Simulation summary

Ca2MgScAlSiO8 (P2_1/m), (001)-oriented surface by DFT-r2SCAN => surface formation energy 1.10 J m-2